Computed values

| Crystal | Method | Remark | Result |
|---|---|---|---|
| amorphous Ge32Te50Se13S5 | r2SCAN with HSE06's shift | a learned potential made the glass; this method failed a lab check: Tauc gap, between like materials | calculated Tauc gap 0.683 eV |
| Ge₄₃Te₂₅Se₂₄Si₈ glass | r2SCAN with HSE06's shift | a learned potential made the glass | refractive index at a wavelength of 1550 nm 3.863 |
| Hf₀.₇₁Lu₀.₁₈Zr₀.₁₁O₀.₇₆N₀.₇₆ glass | r²SCAN | a learned potential made the glass | static dielectric constant 22.3 |
| amorphous Si54Na30Al16 oxide | r²SCAN | a learned potential made the glass | static dielectric constant 5.87 |
| amorphous Ge50As12S22Se16 | r2SCAN with HSE06's shift | a learned potential made the glass | refractive index at a wavelength of 1550 nm 3.838 |
| SiO₂-Ta₂O₅ glass (molar ratio 89.5:10.5) | HSE06 | a learned potential made the glass | calculated bandgap with tail states 5.11 eV |
| amorphous Sb40As7S31Se22 | r²SCAN | a learned potential made the glass | static dielectric constant 21.7 |
| As₄₅S₄₀Ga₁₅ glass | r2SCAN+D3 | a learned potential made the glass | ΔE_form -0.209 eV per atom |
| La₂O₃-Nb₂O₅-BaO glass (molar ratio 44.2:32.7:23) | r2SCAN with HSE06's shift | a learned potential made the glass | calculated Tauc gap 4.72 eV; refractive index at a wavelength of 633 nm 2.054 |
| Si₀.₈B₀.₂O₁.₁₆N₀.₅ glass | r2SCAN with HSE06's shift | a learned potential made the glass | calculated Tauc gap 5.09 eV; refractive index at a wavelength of 633 nm 1.613 |
| amorphous Co53Y25Fe22 | r²SCAN | a learned potential made the glass | ρ 6.842 g/cm3; average CN 12.0; average bond length 2.792 Å; per-atom formation energy 0.0116 eV per atom |
| TiO₂-doped HfO₂ glass (6 mol% TiO₂) | r²SCAN | a learned potential made the glass | static dielectric constant 19.6 |
| TiO₂-GeO₂-Al₂O₃ glass (molar ratio 49.7:34.7:15.6) | r²SCAN | a learned potential made the glass | static dielectric constant 12.9 |
| La₀.₇₄Zr₀.₂₆O₁.₂₉N₀.₂₃ glass | r2SCAN with HSE06's shift | a learned potential made the glass | calculated Tauc gap 3.57 eV; refractive index at a wavelength of 633 nm 2.200 |
| amorphous C50Si25B15N10 at 2.994 g/cm³ | r2SCAN+rVV10 | a learned potential made the glass | Young's modulus of elasticity 351 GPa; average CN 3.78; average bond length 1.712 Å; per-atom formation energy 0.127 eV per atom; hydrostatic stress (compression positive) 7.8 GPa |
| amorphous Si66Ge24Ca10 oxide | r2SCAN with HSE06's shift | a learned potential made the glass | calculated Tauc gap 5.57 eV; refractive index at a wavelength of 633 nm 1.538 |
| amorphous Ge12Se50Te38 | r2SCAN+rVV10 | a learned potential made the glass | ρ 4.885 g/cm3; Young's modulus of elasticity 16.1 GPa; average CN 2.33; average bond length 2.542 Å; per-atom formation energy -0.00407 eV per atom |
| SiO₂-Al₂O₃-ZrO₂ glass (molar ratio 66.7:19:14.3) | r2SCAN with HSE06's shift | a learned potential made the glass | calculated Tauc gap 5.86 eV; refractive index at a wavelength of 633 nm 1.592 |
| ZrO₂-Bi₂O₃-Nb₂O₅ glass (molar ratio 66.7:26.7:6.7) | r2SCAN+rVV10 | a learned potential made the glass | ρ 6.794 g/cm3; Young's modulus of elasticity 87.7 GPa; cation coordination number (mean) 5.92; average bond length 2.175 Å; per-atom formation energy -2.74 eV per atom |
| S₅₃.₅As₂₄Ge₁₁.₅Sb₁₁ glass | HSE06 | a learned potential made the glass | calculated electronic gap not counting tail states 2.41 eV |
| amorphous As50Sn5Te45 | r2SCAN with HSE06's shift | a learned potential made the glass | refractive index at a wavelength of 1550 nm 4.600 |
| Se₅₇As₄₃ glass | r2SCAN with HSE06's shift | a learned potential made the glass | refractive index at a wavelength of 1550 nm 2.896 |
| Te₄₀Se₃₅P₁₅Ge₁₀ glass | r2SCAN with HSE06's shift | a learned potential made the glass | refractive index at a wavelength of 1550 nm 3.556 |
| Fe₅₉B₂₈Y₁₃ glass | r²SCAN | a learned potential made the glass | ρ 6.361 g/cm3; average CN 11.4; average bond length 2.552 Å; per-atom formation energy -0.0257 eV per atom |